At the PET-OMat-S (machine-learned potential) level, CoAuCuIn (F-43m) shows a G_Hill of 25.48 GPa, an E_VRH of 71.52 GPa, a single-crystal elastic constant C11 of 126.2 GPa, a single-crystal elastic constant C12 of 122.1 GPa, a single-crystal elastic constant C44 of 75.41 GPa and a ν_VRH of 0.404. At the SevenNet-l3i5 (machine-learned potential) level, VTaNbC3 (P3m1) shows a G_Hill of 156.5 GPa, an E_VRH of 402.1 GPa, a single-crystal elastic constant C11 of 519.9 GPa, a single-crystal elastic constant C12 of 203.2 GPa, a single-crystal elastic constant C13 of 225.4 GPa and a single-crystal elastic constant C33 of 453.0 GPa. According to LDA, Cd3SeTe2 (Imm2, #44) (lattice fixed to that of Hg3SeTe2) has a G_Hill of 15.84 GPa, an E_VRH of 42.53 GPa, a ν_VRH of 0.343, a polycrystalline longitudinal sound velocity of 3.370 km s⁻¹, a polycrystalline transverse sound velocity of 1.649 km s⁻¹ and a Debye characteristic temperature from elastic data of 173.9 K. At the LDA level, In2TeSe (R3m) shows a G_Hill of 15.11 GPa, an E_VRH of 38.26 GPa, a single-crystal elastic constant C11 of 64.54 GPa, a single-crystal elastic constant C12 of 20.53 GPa, a single-crystal elastic constant C13 of 14.07 GPa and a single-crystal elastic constant C33 of 33.34 GPa. According to r2SCAN, SnSiO4 (C222_1, #20) has a G_Hill of 16.64 GPa, an E_VRH of 33.56 GPa and a max. Γ phonon freq. (computed cell) of 1064 1/cm. At the PET-OMAD-S (machine-learned potential) level, Hf4Si3Ge (Cmmm, #65) shows a G_Hill of 33.38 GPa and an E_VRH of 91.98 GPa. In the lab, CoSi2 (Fm-3m) shows a Young's modulus of 160 GPa, a C11 of 225 GPa (single crystal, 298 K, ultrasonic), a C12 of 138 GPa (single crystal, 298 K, ultrasonic) and a C44 of 84 GPa (single crystal, 298 K, ultrasonic). At the PET-OMat-S (machine-learned potential) level, fluorite-type CoSi2 (Fm-3m, #225) shows a G_Hill of 79.46 GPa, an E_VRH of 207.5 GPa, a single-crystal elastic constant C11 of 253.6 GPa, a single-crystal elastic constant C12 of 139.9 GPa, a single-crystal elastic constant C44 of 99.45 GPa and a ν_VRH of 0.306. According to MACE-MPA-0 (machine-learned potential), HfPd (Pm-3m) has a G_Hill of 33.21 GPa, an E_VRH of 92.18 GPa, a single-crystal elastic constant C11 of 163.1 GPa, a single-crystal elastic constant C12 of 124.2 GPa, a single-crystal elastic constant C44 of 47.51 GPa and a ν_VRH of 0.388.